Calculated properties

r2SCAN meta-GGA run on amorphous Ga2O3, O atom (bonded to 3 Ga; 2.77 Å from the defect) at interstitial H (charge +1; as a hydroxyl; nearest metals Ga at 2.4 Å, Ga at 2.5 Å, Ga at 2.7 Å, Ga at 3.0 Å and Ga at 3.5 Å) (remark: such values missed their lab check; a learned potential made the glass; includes a lasting rearrangement of the glass) finished: ¹⁷O quadrupolar coupling constant C_Q = 4.65 MHz, quadrupolar asymmetry parameter ηQ = 0.48